- RuO(C2H5)F3* → RuO(C2H4)F3* + H* on Ru(0001): optB88-vdW//rev-vdW-DF2 (remark: this method puts whole depositions too far uphill) reaction energy at infinite separation of the adsorbed species -0.06 eV
- amorphous HfO2 with 6.7×10¹⁴ OH/cm², reaction [C2H5O]* + MoCl5 → Cl* + [C2H5O]MoCl4 at a full inhibitor layer of ethanol (bound by EtOH + OH* → C2H5O* + H2O; 5.9 per nm²), cell footprint 1.19 nm²: optB88-vdW//r2SCAN+rVV10 (remark: not checked against measurements; one patch of a glass that a learned potential made) reaction energy with the products still adsorbed, referenced to the separated reactants -1.49 eV, reaction energy including product desorption, relative to the separated reactants -0.48 eV
- reaction CuH* + H* → Cu* + H2* on Al-terminated θ-CuAl2(001): RPBE//rev-vdW-DF2 (remark: this method puts whole depositions too far uphill; the surface itself rearranges) reaction energy at infinite separation of the adsorbed species 0.39 eV
- CCHCHC* → CCHCC* + H* on Co(0001): r2SCAN+rVV10//rev-vdW-DF2 (remark: not checked against measurements; its magnetic state may differ from rev-vdW-DF2's) reaction energy at infinite separation of the adsorbed species 0.00 eV
- the reaction CCHCHCHCHO* → CCHCHCHCO* + H* on Rh(211): rev-vdW-DF2 (remark: not checked against measurements) reaction energy at infinite separation of the adsorbed species -0.29 eV
- Al(CH3)F2* → Al(CH3)F* + F* on Mo(111): r2SCAN+rVV10//rev-vdW-DF2 (remark: this method puts whole depositions too far uphill) reaction energy at infinite separation of the adsorbed species 0.72 eV
- hydroxylated m-ZrO2(-111) surface (4.5 bridging OH/nm²), reaction [C4H9S]* + Ru(tmm)(CO)3 → [C4H9S]Ru(tmm)(CO)2* + CO (Ru(tmm)(CO)3 = tricarbonyl(trimethylenemethane)ruthenium) at a full inhibitor layer of butanethiol (bound by BuSH + OH* → C4H9S* + H2O; 3.0 per nm²), less one molecule per cell,, cell footprint 1.33 nm²: HSE06-D3(BJ)//r2SCAN+rVV10 (remark: not checked against measurements) reaction energy with the products still adsorbed, referenced to the separated reactants -0.26 eV, reaction energy including product desorption, relative to the separated reactants -0.11 eV
- the reaction Ru(CH3C(CH)C(CH2)CH3)* → Ru* + CH3C(CH)C(CH2)CH3* on Ru/Si-terminated CsCl-type RuSi(110): RPBE//rev-vdW-DF2 (remark: this method puts whole depositions too far uphill) reaction energy at infinite separation of the adsorbed species 1.20 eV
- breakup of surface-bound SiH2CH3 into surface-bound SiHCH3 and H fragments on (021)-oriented, Si-terminated C49 TiSi2 (crystal axes chosen so that a < c < b): optB88-vdW//rev-vdW-DF2 (remark: not checked against measurements) reaction energy at infinite separation of the adsorbed species 0.02 eV
- amorphous Si3N4, surface groups: 4.3 NH2/nm² + 4.3 NH/nm², reaction N-H* + HfCl4 → N-HfCl3* + HCl at a full inhibitor layer of methanesulfonic acid (bound by MeSO3H + NH2* → CH3SO3* + NH3; 3.4 per nm²), less one molecule per cell,, cell footprint 1.16 nm²: ωB97M-V//r2SCAN+rVV10 (remark: not checked against measurements; its edge-sharing tetrahedra may be unusually reactive; one patch of a glass that a learned potential made; the slab has a lower form) reaction energy with the products still adsorbed, referenced to the separated reactants -0.80 eV, reaction energy including product desorption, relative to the separated reactants -0.35 eV
- *Ta(NH)F3 → *Ta(HF)NF2 on ε-TaN(10-11) (N-terminated): rev-vdW-DF2 (remark: this method puts whole depositions too far uphill) reaction energy at infinite separation of the adsorbed species 1.60 eV
- dissociation of adsorbed IrHF5 into adsorbed IrF5 and H on the Al/Ir-terminated IrAl(110) surface: rev-vdW-DF2 (remark: this method puts whole depositions too far uphill) reaction energy at infinite separation of the adsorbed species -0.98 eV